First-principles data

| Compound | Case | Functional | Remark | Result |
|---|---|---|---|---|
| the gas-phase dissociative ionization e⁻ + SiH(NCO) → Si(NCO)⁺ + H + 2 e⁻ | - | B2GP-PLYP-D3(BJ)//ωB97X-D3(BJ) | not checked against measurements | Eth (thermochemical, 0 K) 9.88 eV |
| one added water molecule (whole or as two hydroxyls) in amorphous In2O3 | at a site beside a void where it rests at charge 0 as two hydroxyls, with O bonded to In at 2.20 Å, In at 2.23 Å, and O bonded to In at 2.20 Å, In at 2.35 Å, In at 2.42 Å, Fermi level at the conduction band minimum, against water vapour | HSE06 (relaxed in HSE06) | a learned potential made the glass; not checked against measurements, and a related check on crystals missed; without dispersion; one site in one model | formation energy of the defect in the 0 charge state -1.26 eV |